Computed values

- the reaction CH3OH* → CH3O* + H* on Ir(211) precovered with 12.8 F per nm², 1.09 nm² cell: rev-vdW-DF2 (remark: the barrier may be far too high, as the path may not begin at the reactant's lowest pose) d(O–H) at the transition state for the bond being cleaved 1.43 Å, imaginary frequency of the transition state (magnitude, rigid slab) 846 cm^-1, net QTAIM charge on the adsorbate in the transition state 0.07 e, ZPE correction to Ea,fwd -0.20 eV
- *CH3OH → *CH3O + *H on PF3*-precovered Mo(110), 3.6 PF3* nm⁻², slab area 1.12 × 10⁻¹⁴ cm² per cell: rev-vdW-DF2 d(O–H) at the transition state for the bond being cleaved 1.21 Å, imaginary frequency of the transition state (magnitude, rigid slab) 1224 cm^-1, net QTAIM charge on the adsorbate in the transition state -0.31 e, ZPE correction to Ea,fwd -0.21 eV